Computed values

Within r2SCAN, C16H10CdN6S2 (space group No. 2) is found to have a r2SCAN Eg w/o SOC of 2.46 eV.

Within r2SCAN, Rb2Sn2NH3 (space group No. 14) is found to have a r2SCAN Eg w/o SOC of 1.52 eV.

Sn2NaSbBr8 (space group No. 10) was studied in r2SCAN, where its r2SCAN Eg w/o SOC equals 1.70 eV.

GaTeF (space group No. 58) was studied in r2SCAN, where its r2SCAN Eg w/o SOC equals 2.45 eV.

Within r2SCAN, LiMgSbO4 (space group Imma) is found to have a r2SCAN Eg w/o SOC of 3.32 eV.

Li3LuS3 (space group R-3) was studied in r2SCAN, where its r2SCAN Eg w/o SOC equals 3.52 eV.

Within r2SCAN, YSr2CsBr8 (space group No. 10) is found to have a r2SCAN Eg w/o SOC of 4.05 eV.

Within r2SCAN, Na2UO2(P2O7) (space group Pna21) is found to have a r2SCAN Eg w/o SOC of 2.62 eV.